Task: estimate the DFT (r2SCAN) result for K2CaH3F in Immm (+1% biaxial strain in the (001) plane, other dimensions held) (remark: without LO-TO splitting).
Answer: highest zone-center phonon frequency 1234 cm-1

Q: What does DFT-PBEsol give for FeAl (iron monoaluminide) in Imma (at 2 GPa) (remark: without LO-TO splitting)?
A: The highest zone-center phonon frequency is 393 cm-1.